Relaxed structures from a DFT study of these cases:
- perovskite SrTiO3 with 2 Ca for Sr and 2 Hf for Ti in 8 formula units; one quasi-random cell, stress-free
- perovskite CaHfO3; stress-free

They can include metastable forms, forms that only their symmetry keeps from distorting, and reference structures, such as a clean host or a free molecule. Many lattices were held, and may come from another functional. Learned potentials proposed many of the starting structures, and made any amorphous part.

A crystal, started in the perovskite structure (2 Ca, 2 Hf, 24 O, 6 Sr and 6 Ti atoms), loosely relaxed in PBEsol with the lattice free:
40
Lattice="7.879 0 -0.0071 0 7.8278 -0.0004 -0.0071 -0.0004 7.8216" pbc="T T T"
Sr 3.87 3.943 0.023
O 5.903 5.697 0.029
O 1.989 6.154 0.028
O 2.444 1.739 0.086
O 5.69 2.272 0.086
Sr 7.768 3.929 0.058
Ca 3.903 7.679 0.078
Ca 7.789 7.689 0.078
O 0.075 1.861 1.632
O 5.85 0.021 1.684
O 1.948 3.947 1.764
Ti 1.905 1.902 1.926
Ti 5.825 1.916 1.949
Ti 1.943 5.872 1.902
O 3.948 5.874 1.947
Ti 5.879 5.853 1.917
O 0.009 5.976 1.932
O 2.059 0.004 2.173
O 5.992 3.967 2.174
O 4.01 2.013 2.27
Sr 0.014 3.984 3.833
Sr 3.932 4.01 3.82
O 6.257 1.74 3.858
O 1.687 2.133 3.859
O 1.923 5.688 3.923
O 5.906 6.115 3.925
Sr 0.112 7.774 3.871
Sr 3.999 7.814 3.87
O 3.946 2.296 5.563
O 2.253 7.76 5.647
O 6.216 3.997 5.699
Ti 2.048 5.868 5.844
Ti 5.986 5.909 5.843
Hf 1.969 1.945 5.901
Hf 5.914 1.942 5.882
O 3.887 5.581 5.887
O 7.824 6.222 5.937
O 1.641 3.982 6.125
O 5.488 7.772 6.153
O 0.005 1.558 6.298

A crystal, started in the perovskite structure (CaHfSr3Ti3O12), loosely relaxed in PBEsol with the lattice free:
{"group": "C2", "cell": {"a": 11.055, "b": 11.064, "c": 7.881, "beta": 90.06}, "sites": [["Ca", "2a", 0, 0.9873, 0], ["Ca", "2b", 0, 0.9859, 0.5], ["Hf", "4c", 0.0005, 0.2501, 0.2497], ["O", "2a", 0, 0.1999, 0], ["O", "2a", 0, 0.7624, 0], ["O", "2b", 0, 0.2935, 0.5], ["O", "2b", 0, 0.7543, 0.5], ["O", "4c", 0.1072, 0.8965, 0.7451], ["O", "4c", 0.1096, 0.6173, 0.2416], ["O", "4c", 0.1133, 0.1077, 0.3076], ["O", "4c", 0.1181, 0.394, 0.7864], ["O", "4c", 0.1367, 0.8654, 0.2566], ["O", "4c", 0.1386, 0.6436, 0.7514], ["O", "4c", 0.1433, 0.3673, 0.2063], ["O", "4c", 0.1487, 0.1415, 0.7199], ["O", "4c", 0.223, 0.0191, 0.0085], ["O", "4c", 0.2295, 0.4852, 0.4917], ["Sr", "2a", 0, 0.5113, 0], ["Sr", "2b", 0, 0.5136, 0.5], ["Sr", "4c", 0.2445, 0.7502, 0.0145], ["Sr", "4c", 0.2463, 0.753, 0.5079], ["Ti", "4c", 0.0001, 0.7514, 0.7499], ["Ti", "4c", 0.2451, 0.0022, 0.241], ["Ti", "4c", 0.2469, 0.0004, 0.7399]]}

A crystal, started in the perovskite structure (2 Ca, 2 Hf, 24 O, 6 Sr and 6 Ti atoms), relaxed in PBEsol with the lattice free:
40
Lattice="7.919 -0.0039 -0.0007 -0.0039 7.8175 -0.0005 -0.0008 -0.0005 7.819" pbc="T T T"
O 1.663 1.633 0.046
Sr 0.041 3.972 0.021
Sr 4.027 4 0.035
O 6.07 5.69 -0.001
O 6.362 2.08 0.068
Ca 3.642 7.794 0.113
Ca 7.829 7.782 0.112
O 4.02 1.854 1.588
O 2.053 3.902 1.696
O 3.989 5.951 1.825
O 6.084 7.797 1.755
Ti 5.829 1.968 1.909
Ti 5.87 5.936 1.908
Ti 1.876 1.995 1.962
O 0.03 5.832 1.98
Ti 1.898 5.899 1.973
O 5.881 3.897 2.077
O 1.982 7.795 2.129
O 0.07 2.008 2.254
O 5.687 1.728 3.835
O 2.387 2.11 3.818
Sr 3.969 4.015 3.834
Sr 7.797 4.021 3.824
O 2.078 5.648 3.858
O 5.898 6.014 3.886
Sr 3.837 7.777 3.88
Sr 7.803 7.808 3.853
O 0.031 2.269 5.525
O 1.771 7.742 5.543
O 5.666 3.965 5.729
O 0.067 5.56 5.794
Hf 5.95 1.926 5.885
Hf 1.994 1.961 5.851
Ti 1.861 5.874 5.876
Ti 5.846 5.922 5.895
O 4.034 6.204 5.985
O 6.426 7.735 6.024
O 2.33 3.976 6.067
O 3.988 1.561 6.248
O 1.889 6.13 7.795

A crystal, started in the perovskite structure (2 Ca, 2 Hf, 24 O, 6 Sr and 6 Ti atoms), relaxed in r2SCAN+rVV10 with the lattice free:
40
Lattice="7.9111 0 0.0006 -0.0001 7.8319 -0.0018 0.0006 -0.0018 7.8345" pbc="T T T"
O 1.662 1.666 0.048
Sr 0.038 3.973 0.018
Sr 4.018 4.002 0.034
O 6.338 2.081 0.066
Ca 3.701 7.799 0.117
Ca 7.834 7.792 0.109
O 4.011 1.882 1.603
O 2.029 3.914 1.724
O 3.985 5.944 1.838
O 6.038 7.816 1.756
Ti 5.832 1.97 1.912
Ti 5.875 5.938 1.917
Ti 1.878 1.988 1.962
O 0.03 5.869 1.973
Ti 1.91 5.91 1.97
O 5.897 3.912 2.067
O 1.996 7.813 2.116
O 0.063 1.988 2.248
O 5.681 1.757 3.843
O 2.362 2.106 3.83
Sr 3.967 4.016 3.838
Sr 7.82 4.022 3.828
O 2.069 5.682 3.866
O 5.899 6.021 3.89
Sr 3.853 7.791 3.886
Sr 7.816 7.817 3.864
O 0.03 2.27 5.546
O 1.762 7.759 5.584
O 5.665 3.976 5.751
O 0.068 5.579 5.811
Hf 5.948 1.934 5.893
Hf 1.995 1.961 5.867
Ti 1.871 5.886 5.889
Ti 5.85 5.93 5.908
O 4.031 6.211 5.987
O 6.403 7.755 6.028
O 2.32 3.982 6.064
O 3.985 1.572 6.256
O 6.054 5.722 7.832
O 1.906 6.128 7.812

A crystal, started in the perovskite structure (2 Ca, 2 Hf, 24 O, 6 Sr and 6 Ti atoms), relaxed in LDA with the lattice free:
40
Lattice="7.8152 0.002 0.0009 0.002 7.7469 -0.0031 0.0008 -0.0031 7.7539" pbc="T T T"
O 1.621 1.613 0.048
Sr 0.058 3.937 0.004
Sr 3.994 3.954 0.037
O 6.278 2.09 0.069
Ca 3.639 7.716 0.136
Ca 7.738 7.705 0.125
O 3.95 1.87 1.572
O 2 3.876 1.677
O 5.96 7.737 1.712
O 3.925 5.878 1.807
Ti 5.77 1.946 1.895
Ti 1.864 1.961 1.942
Ti 1.899 5.838 1.945
Ti 5.815 5.868 1.893
O 0.019 5.812 1.959
O 5.822 3.876 2.072
O 1.977 7.734 2.116
O 0.05 1.965 2.24
O 5.599 1.707 3.804
O 2.357 2.104 3.787
Sr 3.927 3.978 3.793
Sr 7.731 3.99 3.778
O 2.05 5.594 3.826
Sr 7.711 7.735 3.816
O 5.818 5.978 3.854
Sr 3.797 7.699 3.851
O 0.032 2.271 5.47
O 1.74 7.674 5.473
O 5.576 3.934 5.672
O 0.061 5.499 5.741
Hf 1.975 1.939 5.807
Hf 5.877 1.91 5.835
Ti 1.859 5.826 5.824
Ti 5.789 5.867 5.842
O 3.972 6.161 5.939
O 2.312 3.943 6.028
O 6.368 7.668 5.986
O 3.938 1.524 6.222
O 1.859 6.096 7.731
O 5.99 5.63 7.75
